DFT results

formula & space group & case & theory & m$_{loc}$(Cr), q = -1, PAW-sphere projection [μB] & m$_{loc}$(Cr), q = -2, PAW-sphere projection [μB] \\
\hline
ordered In$_{0.25}$Al$_{0.75}$As & P-43m & Cr$_\text{Al}$ defect, ordered alloy & r²SCAN & 3.31 & 3.58 \\